Task: estimate the r2SCAN meta-GGA result for Ca2MgMn2As2O2 in R-3m.
Answer: ΔEf -1.50 eV per atom